Within r2SCAN, the (101) surface of NbNi2Zn3 [P4/mmm] (10.9 Å film) is found to have a surface energy γ of 2.13 J/m2.
Within vdW-DF, the orthorhombic ScInZnSe₃(110) surface [Cmcm, #63] (11.2 Å thick film) (remark: doubtful: it includes the strain energy of another functional's geometry) is found to have a surface energy γ of 0.46 J/m2.
Within PBEsol, the tetragonal FePt₂(001) surface [I4₁/amd, #141] (17.2 Å thick film) is found to have a surface energy γ of 2.60 J/m2.
the tetragonal VCo₄Ga₃(100) surface [I4/mmm, #139] (8.0 Å thick film) was studied in r2SCAN (remark: doubtful), where its surface energy γ equals 1.93 J/m2.
Within MS1, the trigonal strontium zinc oxide(101̄0) surface [P3₁21, #152] (16.3 Å thick film) (remark: doubtful: it includes the strain energy of another functional's geometry) is found to have a surface energy γ of 0.95 J/m2.
the orthorhombic CaAuInGa(110) surface [Cmc2₁, #36] (8.3 Å thick film) was studied in PBEsol, where its surface energy γ equals 1.01 J/m2.
Within optPBE-vdW, the beta-lead dioxide(001) surface [P4₂/mnm, #136] (3.4 Å thick film) (remark: doubtful: it includes the strain energy of another functional's geometry) is found to have a surface energy γ of 0.87 J/m2.
the trigonal Pt₃Pd₂Zn₄(0001) surface [P3̄m1, #164] (8.0 Å thick film) was studied in HISS (remark: doubtful: it includes the strain energy of another functional's geometry), where its surface energy γ equals 1.57 J/m2.
the hexagonal tin(II) bromide(0001) surface [P6₃/m, #176] (8.8 Å thick film) was studied in PET-OMAD-S (machine-learned potential), where its surface energy γ equals 0.13 J/m2.
Within MACE-MPA-0+D3(BJ) (machine-learned potential), the tetragonal K₂NaSbO₄(100) surface [I4̄, #82] (15.3 Å thick film) is found to have a surface energy γ of 0.46 J/m2.
Within HSEsol, the rhombohedral PtCu₆(112̄0) surface [R3̄, #148] (10.2 Å thick film) (remark: doubtful: it includes the strain energy of another functional's geometry) is found to have a surface energy γ of 1.75 J/m2.
the monoclinic WMoSiGe₃(010) surface [Cm, #8] (9.8 Å thick film) was studied in WC (remark: doubtful: it includes the strain energy of another functional's geometry), where its surface energy γ equals 2.35 J/m2.